Calculations on a complex of Al incorporated on the Si sublattice and C incorporated on the Si sublattice in beta-silicon nitride (net spin 1 μB at charge 0 and 0 μB at charge -1, in a metastable form at charge -1) with DFT (r2SCAN) (remark: such values missed their lab check) yield an E(q = 0, Req of q = -1) − E(q = 0, Req of q = 0) of 0.74 eV, a Huang–Rhys factor for lattice relaxation after the charge-state change -1 → 0, evaluated in charge state 0 of 11, an effective vibrational energy ħΩ of the charge 0 state along the 0/-1 configuration coordinate of 56 meV, an E(q = -1, Req of q = 0) − E(q = -1, Req of q = -1) of 0.89 eV, a Huang–Rhys factor for lattice relaxation after the charge-state change 0 → -1, evaluated in charge state -1 of 13 and an effective vibrational energy ħΩ of the charge -1 state along the 0/-1 configuration coordinate of 61 meV. Calculations on a complex of a substitutional Ge atom and an interstitial C atom in silicon-I (net spin 1 μB at charge +1 and 0 μB at charge 0) with DD-r2SCAN (remark: such values missed their lab check) yield an E(q = +1, Req of q = 0) − E(q = +1, Req of q = +1) of 0.10 eV, a Huang–Rhys factor for lattice relaxation after the charge-state change 0 → +1, evaluated in charge state +1 of 3.1, an effective vibrational energy ħΩ of the charge +1 state along the +1/0 configuration coordinate of 33 meV, an E(q = 0, Req of q = +1) − E(q = 0, Req of q = 0) of 0.11 eV, a Huang–Rhys factor for lattice relaxation after the charge-state change +1 → 0, evaluated in charge state 0 of 3.1 and an effective vibrational energy ħΩ of the charge 0 state along the +1/0 configuration coordinate of 34 meV.